Simulation summary

## Rh deposition on an Rh(111) substrate by thermal ALD with sequential exposures to Rh(CH₂CHCH₂)₃ and then H₂O₂, doses: 10 Pa for 2 s then 100 Pa for 10 s, with 5 s purges
a mean-field microkinetic model on optB88-vdW//rev-vdW-DF2 (worse than guessing on published processes) results
remark: this model missed its lab check; depends on steps whose barriers are unknown; the model has no sink for the precursor's carbon, so any that stays limits growth; no sign that the precursor is stable
ALD window upper limit (scan range 50–400 °C): 400 °C

## Ir deposition on an Ir(111) substrate by thermal ALD with sequential exposures to IrCl(CO)₃ and then O₂, doses: 10 Pa for 2 s then 100 Pa for 10 s, with 5 s purges
a mean-field microkinetic model on optB88-vdW//rev-vdW-DF2 (worse than guessing on published processes) results
remark: this model missed its lab check; the model has no sink for the precursor's carbon, so any that stays limits growth; no sign that the precursor is stable; near this end, may be a numerical spike; near this end, a gap in growth may be false, as a full layer can jam in the model
ALD window upper limit (scan range 50–400 °C): 225 °C

## Ru deposition on an Ru(0001) substrate by thermal ALD with sequential exposures to Ru(CH₂CHCHCH₂)(CO)₃ and then N₂H₄, doses: 10 Pa for 2 s then 100 Pa for 10 s, with 5 s purges
a mean-field microkinetic model on optB88-vdW//rev-vdW-DF2 (worse than guessing on published processes) results
remark: this model missed its lab check; the precursor already loosens a ligand as it lands; the model has no sink for the precursor's carbon, so any that stays limits growth; no sign that the precursor is stable
ALD window upper limit (scan range 50–400 °C): 400 °C

## Mo thermal ALD on Mo(110) (precursor: Mo(C5H5)2H2, reactant: N₂O), doses: 10 Pa for 2 s then 100 Pa for 10 s, with 5 s purges
a mean-field microkinetic model on rev-vdW-DF2 (worse than guessing on published processes) results
remark: this model missed its lab check; the model has no sink for the precursor's carbon, so any that stays limits growth; no sign that the precursor is stable; saturation is unsure, as dense layers rebuild the surface; rests on which adsorbates are assumed to crowd each other; the precursor may go on decomposing, so the real window may end far lower; the film may be impure
ALD window upper limit (scan range 50–400 °C): 400 °C